Fe6PtPd5 intermetallic in P4/mmm, #123, -2.4% uniaxial strain along [100]
functional: DFT-LDA
magnetization M: 1.59 μ_B/atom

tetragonal Ruddlesden-Popper Sr3Hf2O7 in I4/mmm, +2.4% uniaxial strain along [110], other dimensions held
functional: CHGNet 0.3.0 (machine-learned potential)
E(ε) − E(0): 5.103 meV per atom
uniaxial stress σ (positive in tension): 4.455 GPa

VNbC2 in Imma
functional: r²SCAN
cell volume per atom: 10.2 Å³/atom

samarium nickel ruthenium oxide (Sm2NiRuO6) in P21/c, #14
functional: PBE+U
lattice constant a: 5.377 Å
b: 5.814 Å
lattice parameter c: 9.337 Å
angle between the a and c axes of the conventional cell: 124.7 deg